DFT results

GGA-PBEsol predicts that Ru1 Ti1 V2(1 1 0) surface (F-43m, No. 216) (6.4 Å film) has an E_surf of 2.8 J/m^2.
r²SCAN+D3(BJ) gives neutral V_Rh (site 3 of 4) in Pt1 Rh9 Ru2 (P4/mmm, No. 123) (48-atom cell) a DOS near E_F (about ±0.4 eV) of 1.187 states/eV per atom.
r²SCAN gives I_Te (site 4 of 7) in Cd2 Hg4 Te7 Zn1 (Cm, No. 8) (1 in 21) (remark: doubtful) an energy of substitution of 0.5 eV.
DFT-LDA predicts that Cd1 Ge1 K2 O4 (I-4, No. 82) has a conduction-band effective mass of 0.39 mₑ.